r2SCAN gives monoclinic ZrTe$_{2}$O$_{8}$ (C2/c) an electron effective mass for density of states calculations of 0.47 m_e, a hole DOS mass of 2.75 m_e, a minimum CB to CB+1 separation ΔE$_{min}$ around the CBM of 1.35 eV, an electron effective mass in the lightest direction of 0.39 m_e, a largest principal value of the conduction-band effective mass tensor of 0.58 m_e and a magnitude of the exchange splitting of the conduction band edge of 0.00 eV.